- Al5In3Ga4Te2Se10, sheet: r2SCAN meta-GGA (remark: doubtful: it includes the strain energy of another functional's geometry) energy of mixing from In4Ga2TeSe5 and Al4Ga2TeSe5 as such sheets -1.813 meV/atom